When Ca4Bi6O13 (Amm2) is calculated with DFT-r2SCAN, the mean phonon frequency ⟨ω⟩ for Ca atoms is 216 cm⁻¹, the mean phonon frequency ⟨ω⟩ for Bi atoms is 111 cm⁻¹ and the mean phonon frequency ⟨ω⟩ for O atoms is 353 cm⁻¹. We ran r2SCAN+SOC on BiSrLi (Pnma) (remark: The undoped crystal's own electrons and holes change the coefficient by 10 μV/K or more up to 10¹⁸ per cm³ at 600 K and up to 10¹⁹ at 900 K, and the second set's often at heavier doping and lower temperature too. Those values hang on the gap, and on giving electrons and holes the same relaxation time. r2SCAN usually makes a gap too narrow. HSE06 gives these bands a gap of 0.50 eV) and found that its S (undoped, τ ∝ 1/DOS, 300 K) is 657 μV/K, its S (undoped, τ ∝ 1/DOS, 600 K) is 341 μV/K and its S (undoped, τ ∝ 1/DOS, 900 K) is 240 μV/K.